Simulation summary

GaIn2Mg5(100) slab (I4/mmm, tetragonal), 6.7 Å film by PBEsol -> surface energy γ 0.71 J m-2
SbAlTe3(100) slab (P-1, triclinic), 8.1 Å film by WC (remark: doubtful: it includes the strain energy of another functional's geometry) -> surface energy γ 0.13 J m-2
Zn2Au2Ni(001) slab (C2/m, monoclinic), 5.3 Å film by LDA (remark: doubtful: it includes the strain energy of another functional's geometry) -> surface energy γ 1.54 J m-2
perovskite calcium metaplumbate(100) slab, 8.9 Å film by r2SCAN+rVV10 -> surface energy γ 1.32 J m-2